Simulation summary

F atom transfer from adsorbed SiHF to the Si-terminated NbSi₂(101̄2) surface, leaving SiH* by RPBE//rev-vdW-DF2 (remark: not checked against measurements; the surface itself rearranges) → reaction energy at infinite separation of the adsorbed species -0.08 eV